[r2SCAN] trigonal Ni₂In₃ (P-3m1, trigonal): near-Fermi-level density of states (DOS, window half-width ≈ 0.2 eV) = 0.332 states/eV per atom, direction-averaged Drude plasma frequency = 5.162 eV, Drude plasma frequency for light polarized in the basal plane = 5.534 eV, c-axis unscreened plasma energy = 4.323 eV, directionally averaged resistivity–mean free path product = 14.70 10⁻¹⁶ Ω m², basal-plane ρλ = 13.02 10⁻¹⁶ Ω m²
[LDA] Ti6PtAs2 (P-62m): near-Fermi-level density of states (DOS, window half-width ≈ 0.2 eV) = 0.758 states/eV per atom
[r2SCAN+SOC] RhAu (I41/amd), on the lattice of RhPt: near-Fermi-level density of states (DOS, window half-width ≈ 0.2 eV) = 0.743 states/eV per atom, maximum atom-resolved spin moment = 0.935 Bohr magnetons, largest absolute orbital contribution to an atom's magnetic moment = 0.037 Bohr magnetons
[r2SCAN+SOC] cubic Nb₃As (Pm-3n, cubic): near-Fermi-level density of states (DOS, window half-width ≈ 0.2 eV) = 0.503 states/eV per atom
[r2SCAN] tetragonal Fe₃Ir₄Ga (P4/mmm, tetragonal): near-Fermi-level density of states (DOS, window half-width ≈ 0.2 eV) = 0.488 states/eV per atom, spin polarization P close to the Fermi level = -69.24 %, maximum atom-resolved spin moment = 3.416 Bohr magnetons
[PBEsol] tetragonal Y₄InZn (P4/mmm, tetragonal): near-Fermi-level density of states (DOS, window half-width ≈ 0.2 eV) = 1.175 states/eV per atom, VRH shear modulus G = 30.28 GPa, E_Hill = 76.45 GPa, c11 = 84.79 GPa, c12 = 26.50 GPa, c13 = 46.92 GPa
[rev-vdW-DF2] trigonal Ti₂SnS₂Se₄ (P3m1, trigonal): near-Fermi-level density of states (DOS, window half-width ≈ 0.2 eV) = 0.186 states/eV per atom
[PBEsol] tetragonal BaGa₄Zn₃ (P4/mmm, tetragonal): near-Fermi-level density of states (DOS, window half-width ≈ 0.2 eV) = 0.401 states/eV per atom, VRH shear modulus G = 28.27 GPa, E_Hill = 73.18 GPa, c11 = 86.90 GPa, c12 = 45.17 GPa, c13 = 39.68 GPa
[GAM] orthorhombic TiIr (Cmmm, orthorhombic), +1.5% biaxial strain in the (001) plane: near-Fermi-level density of states (DOS, window half-width ≈ 0.2 eV) = 0.871 states/eV per atom, Fermi-surface average of v_F = 3.511 10⁵ m/s, strain-induced change in total energy = 7.112 meV atom⁻¹, average in-plane stress (tensile positive) = 6.364 GPa
[HISS] ScPt8 (I4/mmm): near-Fermi-level density of states (DOS, window half-width ≈ 0.2 eV) = 0.687 states/eV per atom
[r2SCAN] orthorhombic WMo₂C₃ (Amm2, orthorhombic): near-Fermi-level density of states (DOS, window half-width ≈ 0.2 eV) = 0.176 states/eV per atom, direction-averaged Drude plasma frequency = 3.707 eV, directionally averaged resistivity–mean free path product = 20.21 10⁻¹⁶ Ω m²
[PBEsol] trigonal TaSi₂C₃ (P3m1, trigonal), +2% uniaxial strain along [0001]: near-Fermi-level density of states (DOS, window half-width ≈ 0.2 eV) = 0.431 states/eV per atom, strain-induced change in total energy = 5.729 meV atom⁻¹, uniaxial stress (tension positive) = 7.776 GPa
[optB88-vdW] tetragonal BaMg₄GeSi₂ (P4/mmm, tetragonal): near-Fermi-level density of states (DOS, window half-width ≈ 0.2 eV) = 0.128 states/eV per atom
[PBEsol+SOC] Ti4C2AsSe (P-6m2): near-Fermi-level density of states (DOS, window half-width ≈ 0.2 eV) = 0.469 states/eV per atom
[rev-vdW-DF2] tetragonal NbRu₂Pt (P4/mmm, tetragonal): near-Fermi-level density of states (DOS, window half-width ≈ 0.2 eV) = 0.792 states/eV per atom, Fermi-surface average of v_F = 4.626 10⁵ m/s
[WC+SOC] tetragonal Zr₄HfRu (P4/mmm, tetragonal): near-Fermi-level density of states (DOS, window half-width ≈ 0.2 eV) = 1.075 states/eV per atom
[r2SCAN] Pd4PtAg4 (I4/mmm), -1% uniaxial strain along [001]: near-Fermi-level density of states (DOS, window half-width ≈ 0.2 eV) = 0.457 states/eV per atom, strain-induced change in total energy = 0.249 meV atom⁻¹, uniaxial stress (tension positive) = -0.634 GPa
[OFR2] tetragonal IrNiIn₄ (P4/mmm, tetragonal), on the lattice of IrNiSn4: near-Fermi-level density of states (DOS, window half-width ≈ 0.2 eV) = 0.472 states/eV per atom
[LDA] bcc potassium, +2% biaxial strain in the (001) plane: near-Fermi-level density of states (DOS, window half-width ≈ 0.2 eV) = 0.774 states/eV per atom, Fermi-surface average of v_F = 8.154 10⁵ m/s, direction-averaged Drude plasma frequency = 4.090 eV, Drude plasma frequency for light polarized in the basal plane = 4.089 eV, c-axis unscreened plasma energy = 4.092 eV, directionally averaged resistivity–mean free path product = 23.05 10⁻¹⁶ Ω m²; vs experimental value: unstrained K (Im-3m): plasma energy 3.94 eV (from optical plasma edge, core polarisation neglected), plasma energy 3.9 eV
[optB86b-vdW] TiPtHg (P4/nmm), +3.6% shear strain between [100] and [001]: near-Fermi-level density of states (DOS, window half-width ≈ 0.2 eV) = 0.898 states/eV per atom
[PBEsol+U] rhombohedral ScAuF₆ (R-3, rhombohedral): near-Fermi-level density of states (DOS, window half-width ≈ 0.2 eV) = 1.008 states/eV per atom
[PBEsol] tetragonal RhSn₂ (I4/mcm, tetragonal), +2% biaxial strain in the (001) plane: near-Fermi-level density of states (DOS, window half-width ≈ 0.2 eV) = 0.393 states/eV per atom, average in-plane stress (tensile positive) = 4.636 GPa
[r2SCAN] orthorhombic Ag₂CuSn (Pmmm, orthorhombic): near-Fermi-level density of states (DOS, window half-width ≈ 0.2 eV) = 0.287 states/eV per atom, Fermi-surface average of v_F = 11.69 10⁵ m/s, direction-averaged Drude plasma frequency = 8.241 eV, directionally averaged resistivity–mean free path product = 8.967 10⁻¹⁶ Ω m²
[HSE06] alpha-Sn (Fd-3m), +6.75% shear strain between [110] and [001]: near-Fermi-level density of states (DOS, window half-width ≈ 0.2 eV) = 0.042 states/eV per atom
[vdW-DF2] cubic CdLa₃O (Pm-3m, cubic) (remark: doubtful): near-Fermi-level density of states (DOS, window half-width ≈ 0.2 eV) = 0.769 states/eV per atom
[OFR2] orthorhombic ordered Zr₀.₅Ti₀.₅TaMo₃ (Amm2, orthorhombic), -1.5% biaxial strain in the (001) plane: near-Fermi-level density of states (DOS, window half-width ≈ 0.2 eV) = 0.847 states/eV per atom
[r2SCAN] orthorhombic SrSbAs (Cmcm, orthorhombic) (remark: doubtful): near-Fermi-level density of states (DOS, window half-width ≈ 0.2 eV) = 0.265 states/eV per atom
[HSE06] tetragonal TiNbRuAl₅ (P4/mmm, tetragonal): near-Fermi-level density of states (DOS, window half-width ≈ 0.2 eV) = 0.480 states/eV per atom
[r2SCAN+SOC] hexagonal YZrCu₂Ga₂ (P-6m2, hexagonal): near-Fermi-level density of states (DOS, window half-width ≈ 0.2 eV) = 0.765 states/eV per atom
[r2SCAN] Nb3C2 (R3m), on the lattice of Zr3C2: near-Fermi-level density of states (DOS, window half-width ≈ 0.2 eV) = 0.574 states/eV per atom, direction-averaged Drude plasma frequency = 3.973 eV, Drude plasma frequency for light polarized in the basal plane = 4.232 eV, c-axis unscreened plasma energy = 3.397 eV, directionally averaged resistivity–mean free path product = 13.57 10⁻¹⁶ Ω m², basal-plane ρλ = 12.31 10⁻¹⁶ Ω m²
[HSE06] orthorhombic HfIrSi₂ (Pmn2₁, orthorhombic): near-Fermi-level density of states (DOS, window half-width ≈ 0.2 eV) = 0.287 states/eV per atom
[LDA (VWN)] hexagonal TiWGe (P-62m, hexagonal): near-Fermi-level density of states (DOS, window half-width ≈ 0.2 eV) = 0.865 states/eV per atom